First-principles data

polar o-ZrO₂ with 6.25% of the cations replaced by Ga and 1.56% of the O sites left vacant as compensation, (001) film at +3% biaxial strain, one quasi-random Zr30Ga2O63 cell, uniform polarization reversal with oxygen crossing the cation planes, through Pbcm by GGA-PBEsol (remark: the same calculation in r2SCAN+rVV10 missed its lab check; the polar phase is strongly distorted; real films switch at far lower fields) => intrinsic coercive field from the path's steepest slope (forward) 16.5 MV/cm, intrinsic coercive field from the path's steepest slope (backward) 15.1 MV/cm
(101)-oriented alpha-cristobalite SiO₂ with 4.9 Q3 Si-OH surface sites per nm², band of the Si-O stretch of OH bonded to Si (mixed with the bend of OH bonded to Si; the lower in wavenumber of 2 such; one mode per cell) at the reacting site after the step O-HfCl3* + H2O → O-HfCl2(OH)* + HCl (earlier: HfCl4 binds at O-H and loses Cl as HCl), 1.6 nm² cell by GGA-PBEsol (remark: such values missed their lab check in r2SCAN+rVV10; the product may have lower forms) => harmonic wavenumber 935 cm-1